Simulation summary

Ir(CF3C(O)CC(CF3)O)(CO)2* on Ir(111)
functional: rev-vdW-DF2
longest C-C bond length within the adsorbate: 1.55 Å
longest C-F bond length within the adsorbate: 1.36 Å

aminated monoclinic HfO2(001), with 3.8 bridging NH2 and 3.8 bridging OH per nm², etch step *Hf + *NH2 + HCl(g) + H2O(g) → *Hf-Cl + H2O(g) + NH3(g) (HCl turning NH2 into NH3, with H2O as the proton's relay), 1.06 nm² cell
functional: transition-state theory on HSE06-D3(BJ)//r²SCAN+rVV10
remark: not checked against measurements; a barrierless path may exist; a lower path may exist; the barrier may be largely the molecule's release from another site; the products lie above the transition state; the surface is metastable, as it has a lower form
log10 of the rate constant of crossing the barrier in s⁻¹ (from the adsorbed state, 25 °C): 5.4
log10 of the rate constant of crossing the barrier in s⁻¹ (from the adsorbed state, 250 °C): 8.4
log10 of the rate constant of crossing the barrier in s⁻¹ (from the adsorbed state, 600 °C): 10.0

amorphous 2:1:3 indium-gallium-zinc oxide, O atom (bonded to 3 In and 1 Zn; 2.73 Å from the defect) at an O vacancy holding one H (charge -1; as H on metal; the missing O was bonded to 2 In and 1 Zn; nearest metals Zn at 1.8 Å, In at 2.1 Å, In at 2.3 Å, In at 3.3 Å and In at 3.4 Å)
functional: r2SCAN
remark: such values missed their lab check; a learned potential made the glass; metals trap two of the electrons, and in HSE06 such forms are almost never as stable as charge +1; includes a lasting rearrangement of the glass
quadrupole coupling C_Q of ¹⁷O: 1.86 MHz
field-gradient asymmetry η: 0.67

A-type La2O3, point defect C_O, charge -1, spin 1/2, on the O site with 6 La at a mean 2.73 Å, about D3d symmetry, nucleus: La with 6 O at 2.39 to 2.78 Å and 1 C at 2.73 Å, 2.73 Å from the atom with the most spin, mean of 6 alike
functional: r²SCAN on HSE06 geometries
remark: the isotropic part lacks core polarization
isotropic ¹³⁹La hyperfine coupling a: 48.7 MHz
axial ¹³⁹La hyperfine coupling b (A∥ = a + 2b): 15.3 MHz

Ti2SnC MAX phase, (10-11) top surface, current along [-12-10], single crystal with fully diffuse surfaces
functional: r²SCAN + a Boltzmann size-effect model
remark: not checked against measurements; its bulk resistivity comes from a calculation that missed its lab check
thin-film resistivity at 295 K (5 nm thick): 20.8 μΩ cm
thin-film resistivity at 295 K (10 nm thick): 16.1 μΩ cm
thin-film resistivity at 295 K (20 nm thick): 13.5 μΩ cm

the product complex of the gas-phase ligand exchange RhF6 + SiH2Cl2 → RhClF5 + SiH2ClF, quartet
functional: ωB97M-V//ωB97X-D3(BJ)
remark: not checked against measurements
enthalpy at 298 K relative to the separated reactants: -184.9 kJ/mol

amorphous Al2O3 with 7.2 OH per 100 Å² of surface, reaction C3H9OSi* + H* → C3H10OSi at a full inhibitor layer of chlorotrimethylsilane (bound by SiMe3Cl + H* → SiC3H9* + HCl; 2.7 per nm²), 1.11 nm² cell
functional: r²SCAN+rVV10
remark: one patch of a glass that a learned potential made; the slab has a lower form
H-O distance at the transition state (a bond that the reaction forms): 1.16 Å
O-H distance at the transition state (a bond that the reaction breaks): 1.27 Å
O-Al distance at the transition state (a bond that the reaction breaks): 1.94 Å
lower bound on the transition state's imaginary frequency: 823 cm-1
zero-point correction to the activation barrier: -0.11 eV

surface reaction CH3CH2OH_ads → CH2CH2OH_ads + H_ads on single-crystal Ni(111)
functional: rev-vdW-DF2
C-H distance in the transition state (breaking bond): 1.54 Å
magnitude of the transition state's imaginary frequency (rigid slab): 912 cm-1
net Bader charge on the adsorbate in the transition state: -0.12 e
zero-point correction to the forward barrier: -0.16 eV

polar orthorhombic (Pca21) ZrO2 with Ba on 3.12% of the cation sites and compensating vacancies on 1.56% of the O sites, (111) film at +1% biaxial strain, one quasi-random Zr31BaO63 cell, uniform polarization reversal with oxygen crossing the cation planes, through Pbcm
functional: r²SCAN+rVV10
volume per cation site (at the transition state): 34.03 Å³
calculated band gap (at the transition state): 3.91 eV

the reaction Mo(CH2CHCH2)* + O* → Mo* + CH2CH(CH2)O* on Mo(321)
functional: rev-vdW-DF2
remark: this method puts whole depositions too far uphill
reaction energy (each species adsorbed separately): 1.62 eV

methylated amorphous SiO2 as a model for SiOCH, with 2.8 Si–CH3 nm⁻² and 1.4 OH nm⁻², reaction Ru(tmm)(CO)3 → Ru(tmm)(CO)2* + CO (Ru(tmm)(CO)3 = tricarbonyl(trimethylenemethane)ruthenium) at a full inhibitor layer of butyltrihydroxysilane (bound by Si(nBu)(OH)3 → SiC4H11O3* + H*; 2.8 per nm²), 1.45 nm² cell, gas at 10 Pa
functional: transition-state theory on r²SCAN+rVV10
remark: not checked against measurements; a surface atom is drawn up, over an unknown barrier; an unconfirmed saddle; one patch of a glass that a learned potential made; the slab may have a lower form; with estimated vibrations
log10 of the prefactor of the reaction from the adsorbed state in s⁻¹ (250 °C): 13.1
log10 of the rate constant of the reaction from the adsorbed state in s⁻¹ (250 °C): -7.5

β-Si3N4(0001) terminated with 6.0 NH2 and 6.0 NH groups per nm², reaction N-H* + Sn(NMe2)4 → N-Sn(NMe2)3* + HNMe2 (first ligand exchange), 1.50 nm² cell
functional: r²SCAN+rVV10
remark: this method missed its lab check on barriers; a higher saddle may lie on the way; includes a rearrangement after desorption
overall barrier (largest rise from any state to a later one, desorption included): 1.00 eV